Computed values

tetragonal Sn3PtBa in I4mm | r2SCAN | density of states within about 0.4 eV of the Fermi level 0.330 states/eV per atom
tetragonal Co2NbSi2 in I4/mmm | rMS-RPBEl | density of states within about 0.4 eV of the Fermi level 0.495 states/eV per atom
tetragonal VS2 in P4_2/mnm | HSE12s | density of states within about 0.4 eV of the Fermi level 0.527 states/eV per atom
rhombohedral Ga7AsSb6 in R3m | PBEsol | density of states within about 0.4 eV of the Fermi level 0.053 states/eV per atom | shear modulus (Hill average) 31.76 GPa | Young's modulus (Hill average) 79.54 GPa | elastic constant C11 100.4 GPa | elastic constant C12 32.84 GPa | elastic constant C13 26.76 GPa
orthorhombic RuTi in Cmmm | HSEsol | density of states within about 0.4 eV of the Fermi level 0.593 states/eV per atom
trigonal ordered VMoS0.5Se3.5 in P3m1 | PBEsol | density of states within about 0.4 eV of the Fermi level 0.277 states/eV per atom | spin polarisation near the Fermi level -12.78 % | largest spin moment on one atom 1.080 μB
tetragonal GaMoHf in P4/nmm | r2SCAN | density of states within about 0.4 eV of the Fermi level 0.407 states/eV per atom
orthorhombic Cu2Ni in Cmcm, lattice fixed to that of TiCu2 | r2SCAN (remark: doubtful: the average over energy may be far from the value at the Fermi level itself, and can even change the other way) | density of states within about 0.4 eV of the Fermi level 0.957 states/eV per atom
Cd2MnO3 in P63mc | SOGGA (remark: not the ground state) | density of states within about 0.4 eV of the Fermi level 0.149 states/eV per atom | spin polarisation near the Fermi level 65.44 % | largest spin moment on one atom 4.214 μB
orthorhombic Al4Re3MnY2C2 in Fmmm, lattice fixed to that of Y2MnFe3Al4C2 | vdW-DF-cx | density of states within about 0.4 eV of the Fermi level 0.519 states/eV per atom | spin polarisation near the Fermi level -2.37 % | largest spin moment on one atom 1.065 μB
triclinic MnTi4Hf in P-1 | PBEsol | density of states within about 0.4 eV of the Fermi level 0.978 states/eV per atom | highest zone-centre vibration of the computed cell 290.5 cm⁻¹
cubic ZnW2O4 in Fd-3m, ε_biax = -2.25% in the (111) plane | HSE06 | density of states within about 0.4 eV of the Fermi level 0.310 states/eV per atom | energy relative to the unstrained cell 4.320 meV/atom | mean in-plane stress, positive in tension -2.609 GPa
tetragonal Au4Sc in I4/m | SG4 | density of states within about 0.4 eV of the Fermi level 0.260 states/eV per atom | highest zone-centre vibration of the computed cell 235.5 cm⁻¹
trigonal AlGa7N5As3 in P3m1, ε_biax = -1.5% in the (0001) plane | r2SCAN | density of states within about 0.4 eV of the Fermi level 0.074 states/eV per atom | energy relative to the unstrained cell 5.720 meV/atom | mean in-plane stress, positive in tension -4.136 GPa
V4Au3 in P6/mmm | WC | density of states within about 0.4 eV of the Fermi level 1.334 states/eV per atom
monoclinic SnAu2Ag3 in C2 | AM05 | density of states within about 0.4 eV of the Fermi level 0.260 states/eV per atom | energy of mixing from Au5Sn and Ag5Sn in the R32 structure -30.54 meV/atom